* Na3PuSc2Te6 (C2/m, no. 12): HSE06 computed bandgap 1.55 eV
* SmFe2Ge2 (I4/mmm): r2SCAN M_tot (excl. 4f) 5.31 μB per formula unit, magnetic polarization J with 4f moments omitted 0.72 T, percentage spin polarisation at EF without 4f moments -14
* Mg17Sr2 (P6_3/mmc, no. 194): r2SCAN shear modulus G 23.6 GPa, elastic modulus (E) 57.5 GPa, Poisson coefficient 0.22, crystal density 2.00 g/cm³, bulk modulus of elasticity 34.1 GPa, universal anisotropy index A^U 0.16
* Lu15O24Zr (C2, no. 5): r2SCAN total magnetic moment per atom 0.00 Bohr magnetons per atom
* Bi3LaPd12 (P4/mmm, no. 123): r2SCAN atomic volume 17.6 Å³/atom
* C4H8N4 (P21/c): r²SCAN+rVV10 shifted to the HSE06 gap direct absorption edge (α = 1 μm⁻¹) 6.45 eV, computed absorption edge offset above Eg 0.15 eV, direct absorption edge (α = 10 μm⁻¹) 6.61 eV, α_dir(589 nm) 0.00 per μm, limiting efficiency of a 0.5-micrometre-thick solar cell based on the direct absorption spectrum 0.0 %
* Ir3Sn5Y2 (Cmc2_1, no. 36): r2SCAN mean Bader atomic volume of yttrium 15.6 Å3, mean Bader atomic volume of iridium 25.3 Å3, mean Bader atomic volume of tin 20.8 Å3
* AlGaSc2 (P4/mmm, no. 123): r2SCAN absorption cross section per unit volume of a small sphere in water from 400 to 700 nm 13 μm²/μm³, absorption cross section per unit volume of a small sphere in water from 700 to 1350 nm 3.4 μm²/μm³
* Ga2IrLi2Nb2Os (P-4m2, no. 115): r2SCAN energy width ΔE of the hyperbolic window 0.00 eV, mean ε2 over 800–2500 nm (interband only, no Drude term) 3.8
* Ge4Ni3Pd (Pm, no. 6): r2SCAN bulk modulus K 146 GPa
* SrCaMg2Au4 (R-3m): r2SCAN mean Bader atomic volume of strontium 20.2 Å3, mean Bader atomic volume of calcium 14.3 Å3, mean Bader atomic volume of magnesium 7.4 Å3, mean Bader atomic volume of gold 34.7 Å3
* KLi2SrH5 (P4/mmm): r²SCAN shifted to the HSE06 gap computed absorption edge offset above Eg 2.15 eV, direct absorption edge (α = 10 μm⁻¹) 4.54 eV, α_dir(589 nm) 0.00 per μm, limiting efficiency of a 0.5-micrometre-thick solar cell based on the direct absorption spectrum 0.2 %
* Cl8HgReTl2 (P-1, no. 2): r²SCAN+rVV10 number of electrons in occupied 6s states per Tl atom 2.0, band center ε_6s − E_VBM of occupied Tl states -3.46 eV, number of electrons in occupied 6p states per Tl atom 0.8, number of electrons in occupied 5d states per Hg atom 9.9, band center ε_5d − E_VBM of occupied Hg states -6.67 eV, number of electrons in occupied 5d states per Re atom 5.0
* AcCl6RbSr (P-31c, no. 163): r²SCAN+rVV10 formation energy from the elements -2.70 eV atom⁻¹
* CsMgO4V (P2_1/m, no. 11): r²SCAN shifted to the HSE06 gap b-axis refractive index at 589 nm 1.66, n (E ∥ a, λ = 589 nm) 1.72, RI (λ = 589 nm, ⊥ ab plane) 1.76
* Ag4In (I4/m): r2SCAN (remark: metallic, and in good metals electrons carry most of the heat) B/G 4.02, P-wave velocity VP 3.54 km/s, transverse acoustic velocity 1.53 km/s, vm 1.73 km/s, θ_Debye 196 K, amorphous limit of the lattice thermal conductivity 0.53 W/m-K
* AuSr4 (Pm-3m, no. 221): r2SCAN number of electrons in occupied 5d states per Au atom 9.9, gold 5d band centre (filled states only, Fermi level at zero) -5.08 eV
* AsHSr2 (P2_1/c, no. 14): r²SCAN+rVV10 shifted to the HSE06 gap computed absorption edge offset above Eg 0.21 eV, direct absorption edge (α = 10 μm⁻¹) 2.70 eV, α_dir(589 nm) 0.00 per μm, limiting efficiency of a 0.5-micrometre-thick solar cell based on the direct absorption spectrum 13.6 %
* Co2MgO6Sb (R3, no. 146), Mössbauer signal from 121Sb nuclei: r2SCAN δ(Sb) relative to InSb 7.22 mm/s, Sb quadrupole coupling constant -1.25 mm/s, principal EFG component Vzz at the Sb site 2.85 ×10²¹ V/m², EFG asymmetry parameter η at the Sb site 0.00
* Mn2Pd5Pt (Pbam, no. 55): r2SCAN Fermi-level DOS projected onto Mn 3d orbitals (per eV per Mn atom) 0.23, Fermi-level DOS projected onto Pd 4d orbitals (per eV per Pd atom) 0.82, Fermi-level DOS projected onto Pt 5d orbitals (per eV per Pt atom) 0.97
* GaIn3Mg12 (P4/mmm, no. 123): r2SCAN 450 nm reflectance 82 %, 550 nm reflectance 80 %, 633 nm reflectance 84 %, 650 nm reflectance 84 %
* BaBr3Rb (Pnma, no. 62): r²SCAN+rVV10 abs(CQ) for Ba 15.4 MHz, highest Ba NQR frequency 7.73 MHz
* C12H19NO7 (P2_1, no. 4): r²SCAN+rVV10 number of electrons in occupied 2p states per N atom 3.8, band center ε_2p − E_VBM of occupied N states -5.45 eV
* Y2Co2Zn (C2/c): r2SCAN Fermi-level DOS projected onto Y 4d orbitals (per eV per Y atom) 0.44, Fermi-level DOS projected onto Co 3d orbitals (per eV per Co atom) 0.48, Fermi-level DOS projected onto Zn 3d orbitals (per eV per Zn atom) 0.006
* CaGa2N2Sr (P4mm, no. 99): r2SCAN interband ε2 at 3 eV 4.4, interband ε2 at 5 eV 7.4
* CoIrZr4 (I422, no. 97), Mössbauer signal from 193Ir nuclei: r2SCAN Ir IS vs. Ir metal 2.77 mm/s
* HO3PoRb (P-1, no. 2): r2SCAN principal EFG component Vzz at the H site 3.70 ×10²¹ V/m², EFG asymmetry parameter η at the H site 0.03, abs(CQ) for H 0.256 MHz, highest H NQR frequency 0.194 MHz
* O9Ru2Sr3Zn (P2_1/c, no. 14): r2SCAN first-neighbor distance r(Ru–O) 1.90 Å, first-neighbor distance r(Zn–O) 2.05 Å, first-neighbor distance r(Sr–O) 2.53 Å
* Cu3F12FeFr2 (C2/m, no. 12): r²SCAN+U magnetic moment on the iron atom 4.01 μB
* CoGaMnPt (F-43m, no. 216): r2SCAN magnetic moment on the manganese atom 3.62 μB, magnetic moment on the cobalt atom 1.51 μB, magnetic moment on the platinum atom 0.22 μB, magnetic moment on the gallium atom -0.07 μB
* FeSiSm (P4/nmm, no. 129): r2SCAN number of electrons in occupied 5d states per Sm atom 2.3, samarium 5d band centre (filled states only, Fermi level at zero) -2.21 eV, number of electrons in occupied 3d states per Fe atom 6.8, iron 3d band centre (filled states only, Fermi level at zero) -2.58 eV, number of electrons in occupied 3p states per Si atom 3.2, silicon 3p band centre (filled states only, Fermi level at zero) -2.99 eV
* Cl6NaThTl (P-31c, no. 163): r²SCAN+rVV10 atomic volume 32.1 Å³/atom